With DFT (LDA), we obtain for CdGaSbTe [R3m] a volume of 30 A^3/atom.

With MACE-MPA-0 (machine-learned potential), we obtain for Hf5ZrO6 [P-6] an E_form of -2.5 eV/atom.

Calculations on HfSn2 [Cmcm] (-2.25% biaxial strain in the (001) plane, other dimensions held) with DFT-PBEsol yield a mean density of states in a window of roughly ±0.2 eV centred on EF of 0.351 states/eV per atom, a ΔE vs. the undeformed cell of 14.88 meV atom⁻¹ and a half-trace of the in-plane stress tensor (compression negative) of -5.136 GPa.

With HSE06+D3(BJ), we obtain for In4TeSeS2 [R3m] a calculated bandgap energy of 0.9 eV.

With DFT (LDA), we obtain for ordered Sn0.25Si0.5Ge0.25 [Cm] a calculated bandgap energy of 0.3 eV.

Calculations on ordered ZrTiGe0.5Si0.5 [P4mm] (+1% biaxial strain in the (001) plane) with PET-OMat-S (machine-learned potential) yield a frequency of the lowest Γ-point optical mode (negative values denote imaginary frequencies) of 122.8 1/cm.

Calculations on AlB2P3 [P3m1] with DFT (r2SCAN) yield a frequency of the lowest Γ-point optical mode (negative values denote imaginary frequencies) of 124.2 1/cm.

With GLLB-SC, we obtain for PbZnO2 [Pnma] (at 8 GPa) a calculated bandgap energy of 3.1 eV.

With DFT-PBEsol, we obtain for ordered AgTe0.25S1.75 [P1] (+3.6% biaxial strain in the (001) plane, other dimensions held) a ΔE vs. the undeformed cell of 15.69 meV atom⁻¹ and a half-trace of the in-plane stress tensor (compression negative) of 2.581 GPa.

With hybrid DFT (HSE06), we obtain for Sr3S2Se [P-3m1] a calculated bandgap energy of 3.2 eV.

With DFT (LDA), we obtain for Zr3TiN [Pm-3m] a volume of 17 A^3/atom.

Calculations on ScZn3 [Fm-3m] with hybrid DFT (HSE06) yield a volume of 16 A^3/atom.

Calculations on MgCoSb [F-43m] with PET-OMat-S (machine-learned potential) yield a frequency of the lowest Γ-point optical mode (negative values denote imaginary frequencies) of 183.7 1/cm.

With rSCAN, we obtain for NbRuP [F-43m] a calculated direct band gap of 1.810 eV.

With AK13, we obtain for KLiO [P4/nmm] a ⟨ε∞⟩ of 2.721, a mean long-wavelength refractive index of 1.650 and a refractive index difference ne − no of 0.009.

Calculations on ZrTaSi [I4/mmm] with PET-OMAD-S (machine-learned potential) yield an E_form of -0.8 eV/atom.

Calculations on ordered Mo0.5W0.5Se1.75S0.25 [Cm] (-1% uniaxial strain along [001]) with PET-MAD-S 1.6+D3(BJ) (machine-learned potential) yield a volume of 20 A^3/atom.

With optPBE-vdW, we obtain for FeB-type HfSi [Pnma] (+3.38% shear strain between [010] and [100]) a mean density of states in a window of roughly ±0.2 eV centred on EF of 0.230 states/eV per atom, a ΔE vs. the undeformed cell of 8.631 meV atom⁻¹ and a shear component of the stress tensor of 4.727 GPa.

Calculations on Rb4H4TeSSe2 [Cm] with DFT-PBEsol yield a calculated direct band gap of 2.549 eV.

With MACE-MPA-0 (machine-learned potential), we obtain for Ti2CN4 [P-3m1] (remark: without LO-TO splitting) a highest-frequency Γ mode without LO–TO splitting of 2098 1/cm.

With DFT-PBEsol, we obtain for Ni6Ga4AlIn [I4/mmm] an E_form of -0.4 eV/atom.

With DFT-PBEsol, we obtain for MnNi5 [P4/mmm] (remark: not the ground state; without LO-TO splitting) a highest-frequency Γ mode without LO–TO splitting of 296 1/cm.

Calculations on ordered Ga0.4Al0.6As0.6Sb0.4 [Imm2] with DFT-PBEsol yield an E_form of -0.2 eV/atom.

With DFT (r2SCAN), we obtain for GaAlAs2 [P3m1] (+0.5% biaxial strain in the (0001) plane) a ΔE vs. the undeformed cell of 0.581 meV atom⁻¹ and a half-trace of the in-plane stress tensor (compression negative) of 0.864 GPa.